DFT results

polar Pca2₁ ZrO2 containing Mg on 3.12% of cation sites together with compensating O-site vacancies on 1.56% of O sites (single-domain (111) epitaxial film at +2% in-plane biaxial strain, single Zr31MgO63 SQS, 1 ∥ long axis, 3 ∥ polarization defined relative to the fluorite phase) was studied in LDA (remark: not checked against measurements), where its piezoelectric modulus e33 equals -1.17 C/m², its piezoelectric modulus e31 equals -0.79 C/m², its piezoelectric modulus e32 equals -1.65 C/m², its piezoelectric modulus e15 equals -0.09 C/m² and its piezoelectric modulus e24 equals 1.09 C/m².
Within PBE0-D3(BJ) on r²SCAN+rVV10 geometries, the reaction Si-CH3 + HF → Si-F + CH4 of one molecule with one Si-CH3 bond in amorphous hydrogenated silicon carbonitride (a-SiCN:H) containing 39 at.% hydrogen (Si36N22C28H54 model) (lowest among the bonds of this kind examined) (remark: barely checked against measurements; the glass is a bond-switching model; probably about 0.2 eV too low, to judge by coupled cluster on molecules) is found to have a ΔE‡ (relative to the separated gas molecule and glass) of 1.18 eV.